Simulation summary

Within r2SCAN+rVV10 with PBEsol's Born charges and ε∞, layered perovskite Sr5Ti4O13 (Ruddlesden-Popper) with 1 La and 1 Na in place of Sr for every 2 formula units (lowest arrangement found, stress-free, space group P1, the ideal Ruddlesden-Popper cell's axes a ≤ b, single domain at 0 K and fixed strain) (remark: this method missed its lab check; a very soft mode makes the permittivity uncertain along one axis; functionals disagree on whether it's polar; the cell is polar, so this may be a frozen ferroelectric's response) is found to have a smallest principal component of the static permittivity tensor of 28.2, a second-largest eigenvalue of the total (electronic + ionic) dielectric tensor of 183 and a largest principal component of the total (electronic + ionic) static dielectric tensor of 221. Na/F co-doped CaTiO3 perovskite (1 Na replacing Ca and 1 F replacing O per 8 f.u.) (lowest arrangement found, stress-free, space group Pm, pseudocubic axes a ≤ b ≤ c, single domain at 0 K and fixed strain) was studied in r2SCAN+rVV10 with PBEsol's Born charges and ε∞ (remark: this method missed its lab check; the perovskite cell's tilts and polarity may come from its cation order; functionals disagree over twofold along one direction; the cell is polar, so this may be a frozen ferroelectric's response; its force constants are noisier than usual; r2SCAN+rVV10 overestimates undoped CaTiO3's permittivity), where its smallest principal component of the static permittivity tensor equals 66.5, its second-largest eigenvalue of the total (electronic + ionic) dielectric tensor equals 204 and its largest principal component of the total (electronic + ionic) static dielectric tensor equals 222. rutile TiO2 codoped with 1 Be_Ti and 1 W_Ti per 16 f.u. (lowest arrangement found, stress-free, space group P1, the ideal rutile cell's axes a ≤ b, single domain at 0 K and fixed strain) was studied in r2SCAN+rVV10 with PBEsol's Born charges and ε∞ (remark: this method missed its lab check; the rutile cell is partly reconstructed; the rutile cell can't hold a distortion that may lower it; the cell is polar, so this may be a frozen ferroelectric's response; undoped rutile TiO2 comes out much too soft), where its smallest principal component of the static permittivity tensor equals 92.7, its second-largest eigenvalue of the total (electronic + ionic) dielectric tensor equals 116 and its largest principal component of the total (electronic + ionic) static dielectric tensor equals 156. Na/Ta co-doped CaTiO3 perovskite (2 Na replacing Ca and 2 Ta replacing Ti per 8 f.u.) (one quasi-random cell, stress-free, space group P1, pseudocubic axes a ≤ b ≤ c, single domain at 0 K and fixed strain) was studied in r2SCAN+rVV10 with PBEsol's Born charges and ε∞ (remark: this method missed its lab check; the perovskite cell's tilts and polarity may come from its cation order; the cell is polar, so this may be a frozen ferroelectric's response; its force constants are noisier than usual; r2SCAN+rVV10 overestimates undoped CaTiO3's permittivity), where its smallest principal component of the static permittivity tensor equals 58.1, its second-largest eigenvalue of the total (electronic + ionic) dielectric tensor equals 154 and its largest principal component of the total (electronic + ionic) static dielectric tensor equals 291. Within GGA-PBEsol, a (111) superlattice of perovskite BaTiO3 and CaTiO3 (3 and 1 cation planes in turn, stress-free, space group P1, pseudocubic axes a ≤ b ≤ c, single domain at 0 K and fixed strain) (remark: the same calculation in r2SCAN+rVV10 missed its lab check; the cell is polar, so this may be a frozen ferroelectric's response) is found to have a smallest principal component of the static permittivity tensor of 25.2, a second-largest eigenvalue of the total (electronic + ionic) dielectric tensor of 145 and a largest principal component of the total (electronic + ionic) static dielectric tensor of 264. perovskite BaZrO3 with Ba partly replaced by 1 Bi and 1 K in 8 formula units (lowest arrangement found, stress-free, space group Pm, pseudocubic axes a ≤ b ≤ c, single domain at 0 K and fixed strain) was studied in r2SCAN+rVV10 with PBEsol's Born charges and ε∞ (remark: this method missed its lab check; the cell is polar, so this may be a frozen ferroelectric's response), where its smallest principal component of the static permittivity tensor equals 32.6, its second-largest eigenvalue of the total (electronic + ionic) dielectric tensor equals 41.3 and its largest principal component of the total (electronic + ionic) static dielectric tensor equals 46.0. Within GGA-PBEsol, perovskite BaZrO3 with 2 Ga substituting for Zr and 1 O vacancy per 8 formula units (lowest arrangement found, stress-free, space group Amm2, pseudocubic axes a ≤ b ≤ c, single domain at 0 K and fixed strain) (remark: the same calculation in r2SCAN+rVV10 missed its lab check) is found to have a smallest principal component of the static permittivity tensor of 37.1, a second-largest eigenvalue of the total (electronic + ionic) dielectric tensor of 39.4 and a largest principal component of the total (electronic + ionic) static dielectric tensor of 51.2. Within GGA-PBEsol, perovskite CaTiO3 with 2 substitutional Bi_Ca and 1 V_Ca in 8 formula units (lowest arrangement found, stress-free, space group Pm, pseudocubic axes a ≤ b ≤ c, single domain at 0 K and fixed strain) (remark: the same calculation in r2SCAN+rVV10 missed its lab check; the perovskite cell's tilts and polarity may come from its cation order; the cell is polar, so this may be a frozen ferroelectric's response; r2SCAN+rVV10 overestimates undoped CaTiO3's permittivity) is found to have a smallest principal component of the static permittivity tensor of 102, a second-largest eigenvalue of the total (electronic + ionic) dielectric tensor of 223 and a largest principal component of the total (electronic + ionic) static dielectric tensor of 280. La/Al co-doped BaTiO3 perovskite (4 La replacing Ba and 4 Al replacing Ti per 8 f.u.) (one quasi-random cell, stress-free, space group Cc, pseudocubic axes a ≤ b ≤ c, single domain at 0 K and fixed strain) was studied in LDA (remark: the same calculation in r2SCAN+rVV10 missed its lab check), where its smallest principal component of the static permittivity tensor equals 49.6, its second-largest eigenvalue of the total (electronic + ionic) dielectric tensor equals 54.7 and its largest principal component of the total (electronic + ionic) static dielectric tensor equals 81.9. perovskite CaTiO3 with 1 In for Ti and 1 interstitial H in 8 formula units (lowest arrangement found, stress-free, space group P1, pseudocubic axes a ≤ b ≤ c, single domain at 0 K and fixed strain) was studied in r2SCAN+rVV10 with PBEsol's Born charges and ε∞ (remark: this method missed its lab check; the cell is polar, so this may be a frozen ferroelectric's response; r2SCAN+rVV10 overestimates undoped CaTiO3's permittivity), where its smallest principal component of the static permittivity tensor equals 49.4, its second-largest eigenvalue of the total (electronic + ionic) dielectric tensor equals 70.4 and its largest principal component of the total (electronic + ionic) static dielectric tensor equals 215. Y/F co-doped SrZrO3 perovskite (1 Y replacing Zr and 1 F replacing O per 8 f.u.) (lowest arrangement found, stress-free, space group P1, pseudocubic axes a ≤ b ≤ c, single domain at 0 K and fixed strain) was studied in r2SCAN+rVV10 with PBEsol's Born charges and ε∞ (remark: this method missed its lab check; the cell is polar, so this may be a frozen ferroelectric's response), where its smallest principal component of the static permittivity tensor equals 28.8, its second-largest eigenvalue of the total (electronic + ionic) dielectric tensor equals 30.7 and its largest principal component of the total (electronic + ionic) static dielectric tensor equals 36.5. a (110) superlattice of perovskite CaTiO3 and CaZrO3 (1 and 1 cation planes in turn, stress-free, space group P21/c, pseudocubic axes a ≤ b, single domain at 0 K and fixed strain) was studied in LDA (remark: the same calculation in r2SCAN+rVV10 missed its lab check; r2SCAN+rVV10 overestimates undoped CaTiO3's permittivity), where its smallest principal component of the static permittivity tensor equals 26.6, its second-largest eigenvalue of the total (electronic + ionic) dielectric tensor equals 34.7 and its largest principal component of the total (electronic + ionic) static dielectric tensor equals 37.0.